DFT results

crystal & case & method & remark & result \\
\hline
amorphous oxide with a metal composition of In:Ga:Zn = 1:3:2 & nearest metal to an H on metal at interstitial H (charge -1) & HSE06 ΔSCF on r2SCAN geometries & not checked against measurements; a learned potential made the glass; some sites include a lasting rearrangement of the glass; most sites probably have a lower form & 1σ spread of the Ga 2p core-level binding-energy shift over 12 sites where that atom is Ga 0.27 eV; 1σ spread of the In 3d core-level binding-energy shift over 5 sites where that atom is In 0.35 eV \\
clean Ge(100)-p(2×2) with buckled dimers & Cl atom (in Cl5Si2; bonded to Si; Cl-Si 2.07 Å; one of 4 alike) of reacted Si2Cl6 (split into Cl5Si2 (on Ge) and Cl (on Ge)), at a coverage of 0.78/nm² & r2SCAN ΔSCF on r2SCAN+rVV10 geometries & its lab check passed, but had no case like this; other products may be lower & Cl 2p3/2 BE (vs. E$_{vac}$ of the adsorbate-free surface, one-point calibration to experiment) 204.51 eV \\